{"compound": "LaYAl2O6", "space_group": "R32, No. 155", "system": "-2.4% (0001) biaxial strain", "method": "PET-OMat-S (machine-learned potential)", "strain energy [meV atom⁻¹]": 17.86, "mean biaxial stress (tension positive) [GPa]": -11.50}
{"compound": "gallium(II) sulfide (GaS)", "space_group": "R-3m, No. 166", "system": "-3% uniaxial strain parallel to [1-100]", "method": "rev-vdW-DF2", "remark": "doubtful: it includes the strain energy of another functional's geometry", "strain energy [meV atom⁻¹]": 5.958}